compound  theory  result
nitrogen diffusion via Si⁰–Si²⁺–O in Si(111)/SiO2 interface model A (entry 8, d(Si–Si) = 2.41 Å, ∠Si–O–Si = 130°)  PET-MAD (a learned potential)  formation energy with respect to the atom in crystalline silicon -1.59 eV; E_final − E_initial for the jump 4.29 eV
germanium diffusion via the Si⁰-Ge-CH2 pathway with Ge on the Si³⁺ site and CH2 on the O site in Si(110)/SiO2 interface model G (entry 7, d(Si-Si) = 2.42 Å, ∠Si-O-Si = 128°) at a strain of +4.0%  hybrid DFT (HSE06)  formation energy with respect to the atom in crystalline silicon 1.91 eV; E_final − E_initial for the jump 0.0111 eV
Si hopping along Si¹⁺-O-Si²⁺ at a Si(111)/SiO2 interface, model A (across 10: Si-O-Si 135°)  PET-MAD (a learned potential)  formation energy with respect to the atom in crystalline silicon 1.59 eV; migration barrier 0.955 eV
substitutional phosphorus on silicon site 1 of the film, surrounded by 2 Ge and 2 Si atoms, in sample 11 of an amorphous Ti0.50(Si,Ge)0.50 contact to Si0.5Ge0.5  HSE06 (our DFT code, unrelaxed)  energy of segregation from the bulk -0.989 eV; ΔΦ_Bn -0.155 eV
(10-12) grain boundary in Ru with S at interstitial site 2 and a vacancy at the expanded site  PET-MAD (a learned potential)  grain boundary segregation energy per defect -1.29 eV; grain boundary energy per unit area 0.437 J/m²; grain boundary excess volume 0.994 Å
Mo Σ3(111) with S_i at GB site 2  PET-MAD (a learned potential)  grain boundary segregation energy per defect -1.88 eV; grain boundary energy per unit area 0.0479 J/m²; grain boundary excess volume 0.719 Å
a-Ti0.33Si0.67/Si interface model 3 with As_Si in plane 3 (site 1, 4 Si in the first shell)  r2SCAN (VASP, relaxed)  energy of segregation from the bulk -0.444 eV; ΔΦ_Bn -0.747 eV; extra volume due to the impurity atom 1.01 Å^3
C hopping along Si⁰-Si³⁺-O at a Si(110)/SiO2 interface, model G (entry 7: Si-Si 2.42 Å, Si-O-Si 128°) at -4.0% strain  PET-MAD (a learned potential)  formation energy with respect to the atom in crystalline silicon 0.624 eV; E_final − E_initial for the jump 3.26 eV